compound & case & method & remark & result \\
\hline
C on O's site with added H near the interface of amorphous Al2O3 on β-Ga2O3(-201) & 3.4 Å into the β-Ga2O3 from interface 1 & HSE06 & one site in one model; this method missed its lab check & C-13 Fermi-contact coupling constant of the atom with the highest spin density, charge state +2 81.0 MHz \\
a Si vacancy near the interface of Al2O3 on 4H-SiC(0001) & 5.9 Å into the 4H-SiC from interface 1, the Si face, (0001), of 4H-SiC against Al2O3, at a site bonded to 4 C & HSE06 & one site in one model; this method missed its lab check & C-13 Fermi-contact coupling constant of the atom with the highest spin density, charge state -1 42.7 MHz \\
C_Si near the SiO2/4H-SiC polar-face interfaces (model 3) & 1.7 Å into the amorphous SiO2 from interface 1, the Si face, (0001), of 4H-SiC against SiO2, at a site bonded to 4 O & HSE06 & one site in one model; this method missed its lab check & C-13 Fermi-contact coupling constant of the atom with the highest spin density, charge state -1 573.7 MHz \\